DFT results

compound	symmetry	theory	remark	mixing energy relative to KTlI₂ and KInI₂ in the R3m structure [meV atom⁻¹]
InTl₂K₃I₆	Cm, No. 8	MS2	doubtful: it includes the strain energy of another functional's geometry	-0.008